Computed values

According to r2SCAN, NiGe (Pnma) (MnP-type structure, axes b < a < c, in shear on (101) along [010], other stresses relaxed) has a deformation energy (1.4% strain in shear) of 0.8 meV/atom, a deformation energy (3.5% strain in shear) of 4.9 meV/atom, a deformation energy (7% strain in shear) of 19.0 meV/atom, a deformation energy (8.8% strain in shear) of 28.6 meV/atom and a deformation energy (10.5% strain in shear) of 38.4 meV/atom. According to optB88-vdW//rev-vdW-DF2, SiH3Cl adsorbed on Si-terminated NbSi2(10-12) precovered with 9.1 Cl per nm² (1.53 nm² cell) (remark: the same calculation in rev-vdW-DF2 missed its lab check on clean surfaces; the surface itself rearranges; the layer rearranges into a lower form than its reference; an adsorbed state may be short-lived; the layer has a lower arrangement that the search missed; the search may have missed a lower arrangement of the layer; may include a further rebuilding of the surface) has an Ead (negative = bound) of -0.39 eV. At the PBEsol on rescaled r2SCAN geometries level, a free-standing 0.99 nm thick (110) film of CuAl2 (I4/mcm) (9 atomic layers, both faces Al-terminated and cut 1.35 Å above the next Al layer, with 4.9 Cl atoms/nm² adsorbed in an ordered layer on the top face) (remark: not checked against measurements) shows a surface binding energy per adsorbed Cl atom with respect to ½ Cl2 (negative if favourable, not ZPE-corrected) of -2.44 eV. At the r2SCAN+rVV10 level, a shorted capacitor of tetragonal (P4mm) KNbO3 (001) between Co-ended CoAl(001) electrodes (16 cation planes thick, ending in NbO2 below and KO above, CsCl-type CoAl strained to fit the film, abrupt single-domain model, polarized toward the top interface, planes counted from the interface that the polarization points away from) (remark: not checked against measurements) shows a N(EF) in cation plane 13 of 0.0054 per eV per cation, a N(EF) in cation plane 14 of 0.0011 per eV per cation, a N(EF) in cation plane 15 of 0.11 per eV per cation and a N(EF) in cation plane 16 of 0.020 per eV per cation. According to r2SCAN, the point defect B_O in ordered Mg0.5Zn0.5O (Pmc21, no. 26) (ordered alloy, lattice site 2a, coordination shell Mg ×2, Zn ×2 at avg. 1.98 Å) has a closest boron–oxygen distance, charge state +1 of 1.37 Å and an off-center displacement of B (charge state +1) of 2.41 Å. According to transition-state theory on rev-vdW-DF2//r2SCAN+rVV10, the reaction O-H* + TiCl4 → O-TiCl3* + HCl (first ligand exchange) on hydroxylated rutile SnO2(110) with 4.7 terminal OH and 4.7 μ-OH per nm² (1.29 nm² supercell) (remark: r2SCAN+rVV10 missed its lab check on barriers; sensitive to the slab's thickness; the saddle may be that of another motion) has a log₁₀ of the first-order rate constant for crossing the barrier from an intermediate, in s⁻¹, at 300 °C of 8.5 and a log₁₀ of the first-order rate constant for crossing the barrier from an intermediate, in s⁻¹, at 400 °C of 9.4. According to HSE06, Si on Al's site in θ-Al2O3 (C2/m) (charge 0, spin 1/2, on the Al site with 4 O at a mean 1.77 Å, about C1 symmetry, nucleus: O with 1 Si at 1.70 Å and 2 Al at 1.82 to 1.83 Å, 1.7 Å from the atom with the most spin) (remark: this charge is never the stable one) has an isotropic hyperfine parameter a for ¹⁷O of -170 MHz, a ¹⁷O dipolar hyperfine coupling T (A∥ = a_iso + 2T) of -14.7 MHz, an oxygen-17 quadrupole coupling constant (QCC) of 3.77 MHz, an asymmetry of the EFG tensor of 0.77, a net unpaired spin inside the atomic Voronoi polyhedron of 0.104 electrons and a s-orbital spin population in the atom's PAW sphere of 0.018 electrons. According to harmonic transition-state theory on RPBE//rev-vdW-DF2, the reaction H2* → 2 H* on Al-terminated γ-TiAl(110) precovered with 8.8 H per nm² (1.37 nm² cell) has a log10 k_fwd (s⁻¹) at 200 °C of -0.7, a log10 k_fwd (s⁻¹) at 300 °C of 1.1, a log10 k_fwd (s⁻¹) at 400 °C of 2.4, a log10(k_rev/s⁻¹) at 300 °C, per site at unit coverages of 2.6 and a log10 γ (reaction probability per gas-phase collision with the surface, no blocking by the layer, 300 °C) of -9.8. At the TASK on r2SCAN+rVV10 geometries level, a capacitor stack at 0 V (film: wurtzite Al0.75Y0.25N (0001), both electrodes: B-terminated ZrB2 (0001)) (ZrB2 of AlB2 structure type constrained to the film's in-plane cell, ordered alloy 8 cationic layers thick with minority cations along zigzag chains, one domain, sharp interfaces) (remark: not checked against measurements; the electrode is strained by up to 5.6%) shows an internal electric field along the film normal (positive along the polarization) of 6.4 MV/cm. At the r2SCAN level, H migration along the fcc Cu Σ11 (113)[1-10] symmetric tilt GB (remark: this method missed its lab check) shows an energy of substitutional H relative to the lowest-energy H configuration there of 0.80 eV and an E(H_i) − E(most stable H state there) of 0.00 eV. At the r2SCAN ΔSCF on HSE06 geometries level, a Hf atom (bonded to 6 O at 1.95 to 2.32 Å; 3.4 Å from the defect's centre; 1.4 Å into the monoclinic HfO2 from the interface) at an O vacancy with added 2 H (charge +4; 0.1 Å into the amorphous SiO2 from the interface) in a stack of m-HfO2(001) on a-SiO2 (remark: atoms' shifts narrowly missed their lab check; one small model of the interface; the passivant doesn't stay bonded at the defect; a final state kept from drawing electrons into an empty level; the frozen core made Hf's shifts 21% too large in test molecules) shows a defect-induced shift in the Hf 4f binding energy of the same atom of 1.16 eV. At the rev-vdW-DF2 on r2SCAN+rVV10 geometries level, the reaction S-S + H2O → S-OH + H-S of one molecule with one S-S bond in GeS2 in non-crystalline form (minimum from a search over such bonds) (remark: the same calculation in r2SCAN+rVV10 missed its lab check on reaction energies; a learned potential made the glass) shows an energy of the product minus that of the free molecule plus the empty glass of 0.59 eV. According to transition-state theory on PBEsol with r2SCAN+rVV10's prefactor, a S adatom on Ta(100) (remark: the same calculation in r2SCAN+rVV10 missed its lab check on barriers) has a Γ_hop per path in the easiest direction at 25 °C of 4.7e-13 s⁻¹, a Γ_hop per path in the easiest direction at 100 °C of 5.3e-08 s⁻¹, a Γ_hop per path in the easiest direction at 250 °C of 0.031 s⁻¹ and a Γ_hop per path in the easiest direction at 400 °C of 49 s⁻¹. At the HSE06 ΔSCF on r2SCAN geometries level, a Ga atom (with a share of the trapped electrons; neighbours O at 1.87, 1.88 and 1.91 Å; nearest metal In at 2.73 Å; 2.6 Å from the defect) at interstitial H (charge -1; as a hydroxyl; nearest metals Ga at 2.6 Å, In at 2.7 Å, In at 2.7 Å, Zn at 2.8 Å and Zn at 2.8 Å) in amorphous InGaZnO_x (In/Ga/Zn molar ratio 3/1/2) (remark: not checked against measurements; a learned potential made the glass; metals trap two of the electrons, and in HSE06 such forms are almost never as stable as charge +1; includes a lasting rearrangement of the glass; without the cell's charged background, about 0.2 eV higher per unit of positive charge) shows a ΔEB(Ga 2p) with respect to the pristine-film Ga average of -0.22 eV. At the PBE0-D3(BJ)/SMD//B3LYP-D4 level, the cleavage of the Si–N bond in the silicon nitride model cluster Si(NHSiH3)(NH2)2-NHSiH3 by aqueous OH⁻ in the presence of N(CH3)4⁺ (associative reaction path, 1 M etchant as a preformed complex, 3 added explicit waters) (remark: this method missed its lab check; the change with temperature is unreliable; ωB97M-V's Si-N barriers are far below those from measured etch rates) shows a log10 of the pseudo-first-order Eyring rate constant per bond in s⁻¹ at 80 °C and 1 mol/L preassociated etchant of 3.5. According to HSE06-D3(BJ)//r2SCAN+rVV10 with a ωB97M-V cluster correction, the reaction N-Si(SiCl3)(NH2)2* + NH3 → N-Si(NH2)3* + SiHCl3 (co-reactant's ligand exchange; following N-H* + Si2Cl6 → N-Si(SiCl3)Cl2* + HCl and then N-Si(SiCl3)Cl2* + NH3 → N-Si(SiCl3)Cl(NH2)* + HCl and then N-Si(SiCl3)Cl(NH2)* + NH3 → N-Si(SiCl3)(NH2)2* + HCl; the grafted Si is bonded to one NH of the surface; SiCl3 = trichlorosilyl) on β-phase Si3N4(0001) at coverages of 6.0 NH2 nm⁻² and 6.0 NH nm⁻² (cell area 1.50 nm²) (remark: not checked against measurements) has a reactant adsorption energy (negative if bound) of -0.40 eV, an E(separated products) − E(separated reactants) of -0.37 eV, a reaction energy ΔE from non-interacting reactants to adsorbed products, desorption not included of -1.04 eV and a desorption energy E_des of the gaseous product of 0.68 eV.